{"compound": "H-passivated Si(100)-(2×1), each dimer atom bonded to one H", "system": "reaction Si-H* + Ru(EtCp)(dmpd) → Si-Ru(EtCp)* + Hdmpd (ligand exchange on a hydrogen-ended surface; dmpd = 2,4-dimethylpentadienyl), lateral cell area of 1.18 nm²", "method": "r2SCAN+rVV10", "Ru-Si bond length of the newly formed bond in the product [angstrom]": 2.41}
{"compound": "4H-SiC(0001) surface with each outermost Si atom capped by a single H", "system": "reaction Si-H* + RuCp2 → Si-Ru(C5H5)* + CpH (RuCp2 = bis(cyclopentadienyl)ruthenium), slab cell with a surface area of 0.98 nm²", "method": "r2SCAN+rVV10", "remark": "on the hexagonally stacked one of this polytype's two terraces", "length of the new Ru-Si bond in the product [angstrom]": 2.43}